TiAg₂Te₃ [No. 36] was studied in DFT-PBEsol (remark: doubtful: the gap is so narrow that the bands may be crossed or inverted), where its theoretical lowest direct band-gap energy E_dir equals 0.314 eV.